Cs2F6HgMg (Fm-3m), start: r²SCAN by G0W0 from r²SCAN → smallest vertical quasi-particle gap at the G₀W₀ level with an r²SCAN reference 6.79 eV, offset of the smallest direct gap above the band gap in G0W0 starting from r2SCAN 0.00 eV
Re3W5 (P-4m2) by the learned potential PET-MAD, at its own relaxed structure and not DFT's → relaxed volume (MLIP only) 15.58 Å³ per atom, E_form (relaxed and evaluated with an ML potential) 0.010 eV per atom, energy above hull after MLIP-only relaxation 17 meV per atom
kesterite Ag2SnTe4Zn by HSE06 → calculated Eg 0.88 eV
HgS3Ta (Cmcm) by rev-vdW-DF2 → formation enthalpy -0.66 eV per atom
CsF5Si (Imm2) by HSE06 → magnetic moment 0.00 μB/atom
epsilon-FeO(OH) (Pmn21) by r²SCAN → maximum local magnetic moment 3.77 μ_B, magnetic polarization J 0.00 T, FM stabilisation energy against the most favourable competing order -286 meV per magnetic atom; vs experimental value: FeO(OH) (α (goethite), Pnma): ordered moment 4 μB (for Fe); FeO(OH) (goethite, Pnma): saturation magnetisation 0.0025 T (weak moment from uncompensated spins at vacancies)
Ba2CuO4Pd (P21/m) by r²SCAN → calculated density 6.24 g/cm^3, decomposition energy (negative if stable) 30 meV per atom, cohesive energy 4.74 eV per atom
Mn2P2Th (I4/mmm) by r²SCAN → maximum local magnetic moment 3.07 μ_B, magnetic polarization J 0.00 T, Fermi-level spin polarization magnitude 0.0 %, FM stabilisation energy against the most favourable competing order -79 meV per magnetic atom